{"compound": "Ba3FeN3", "space_group": "P63/m", "system": "P substituting for N, 1 in 12", "method": "HSE06 hybrid DFT", "remark": "doubtful: it includes the strain energy of another functional's geometry", "substitution energy [eV]": -0.16}
{"compound": "AuAg2Sn", "space_group": "I-4m2", "system": "Pt substituting for Ag (site 1 of 2), 1 in 16", "method": "r2SCAN+SOC", "substitution energy [eV]": -0.46}
{"compound": "RbBaBr3", "space_group": "Pmmn", "system": "Cs substituting for Rb, 1 in 6", "method": "DFT (PBEsol)", "substitution energy [eV]": -0.17}
{"compound": "AgSn5Sb4", "space_group": "Fmmm, #69", "system": "Al-on-Sn substitution (Al(Sn)) (next to 1 Ag and 5 Sb), 1-in-15 replacement", "method": "DFT (PBEsol)", "substitution energy [eV]": 0.23}
{"compound": "FePt3", "space_group": "P4/mmm", "system": "W substituting for Pt (site 2 of 2), 1 in 24", "method": "r2SCAN meta-GGA", "remark": "doubtful: it includes the strain energy of another functional's geometry", "substitution energy [eV]": 0.11}
{"compound": "CsAlCl4", "space_group": "Pnma, #62", "system": "Te-on-Cl substitution (Te(Cl)) (site 1 of 3), 1-in-32 replacement", "method": "HSE06 hybrid DFT", "substitution energy [eV]": 3.19}
{"compound": "BaPd4B", "space_group": "Pnma, #62", "system": "Ag-on-Pd substitution (Ag(Pd)) (11-fold site), 1-in-16 replacement", "method": "HSE06 hybrid DFT", "substitution energy [eV]": 0.78}
{"compound": "TaPd2", "space_group": "Immm, #71", "system": "Bi-on-Ta substitution (Bi(Ta)), 1-in-9 replacement", "method": "optB88-vdW", "remark": "doubtful: it includes the strain energy of another functional's geometry", "substitution energy [eV]": 2.54}
{"compound": "Pt3ZrTeSe7", "space_group": "P3m1, #156", "system": "P-on-Se substitution (P(Se)) (site 7 of 7), 1-in-21 replacement", "method": "HSE06+D3(BJ)", "substitution energy [eV]": 0.07}
{"compound": "In2AlN2P", "space_group": "Pm, #6", "system": "Se-on-P substitution (Se(P)) (next to 4 In), 1-in-4 replacement", "method": "DFT (PBEsol)", "substitution energy [eV]": -0.11}
{"compound": "PdAl2", "space_group": "Fm-3m, #225", "system": "Ag-on-Pd substitution (Ag(Pd)), 1-in-8 replacement", "method": "TM", "remark": "doubtful: it includes the strain energy of another functional's geometry", "substitution energy [eV]": 1.66}
{"compound": "YScTa2O8", "space_group": "C2, #5", "system": "N-on-O substitution (N(O)) (site 4 of 4), 1-in-16 replacement", "method": "DFT (PBEsol)", "substitution energy [eV]": 5.39}